[PBEsol] SnSi2Ge3 [P3m1], (11-20) surface, 8.1 Å film, hydrogen-capped: calculated direct band gap = 1.101 eV
[PBE] ordered Cd0.5Hg0.5IrO3 [Amm2, No. 38]: atomic volume = 12.3 A^3/atom
[PBEsol] Ge1 N8 Si4 Zr1 [Pm, No. 6]: ΔHf = -0.98 eV/atom
[PBE] Br3 Cd1 Cl1 Mn1, sheet: electron affinity = 4.24 eV
[PBEsol] B1 CdO, (001) surface, 9.6 Å film (remark: doubtful: it includes the strain energy of another functional's geometry): specific surface energy = 0.75 J/m2 [experimental value: CdO (Fm-3m): mean surface energy = 0.5 J/m² (rough surface enthalpy from heat of dissolution of powder, heat of solution calorimetry)]
[PET-OMAD-S (machine-learned potential)] SnGe [F-43m]: B0 = 49 GPa
[PBE] Fe3 Ni2 [Immm, No. 71], (001) surface, 13.3 Å film: mean density of states in a window of roughly ±0.2 eV centred on EF = 0.917 states/eV per atom, near-EF spin polarization = -59.27 %, maximum local spin moment = 2.697 μB
[LDA] Ti4Al2CN [P-3m1], neutral Al vacancy, 32-atom cell: mean density of states in a window of roughly ±0.4 eV centred on EF = 0.554 states/eV per atom
[PBEsol] GeSi5N8 [I-4], neutral Si vacancy (site 2 of 2), 28-atom cell: average displacement of first-nearest-neighbor atoms away from the defect site = 0.183 Å, maximum host-atom displacement Δr_max = 0.228 Å
[PBE] Ge1 Ni1 Pd1 Si1 [Pmn2_1, No. 31], (100) surface, 7.0 Å film: workfunction = 4.52 eV
[PBEsol+D3(BJ)] Bi2Se3, sheet: electron affinity = 5.23 eV
[LDA] Al1 Ir1 Mn1 Ta1 [F-43m, No. 216], (110) surface, 8.5 Å film (remark: doubtful): mean density of states in a window of roughly ±0.2 eV centred on EF = 0.870 states/eV per atom
[PBEsol] WSi2, (001) film, about 8 Å thick, with As for the outermost Si: average nearest-neighbor distance = 2.624 Å, thickness d from the bottommost to the topmost atom = 6.825 Å, distance from a substituent to the closest unsubstituted atom of the slab = 2.708 Å
[WC] 3C-Ag, (111) surface, 9.6 Å film: calculated band gap Eg = 0.00 eV [experimental value: bulk Ag (Fm-3m): band gap = 0 eV (a metal, no gap)]
[r2SCAN+D3(BJ)] Ga1 Mg6 Sb1 [Pmm2, No. 25], Bi-for-Sb substitution (BiSb), 1 in 4: mean density of states in a window of roughly ±0.4 eV centred on EF = 0.405 states/eV per atom
[LDA] Cd1 Cl2 [R-3m, No. 166], sheet, 3 layers: electron affinity = 4.80 eV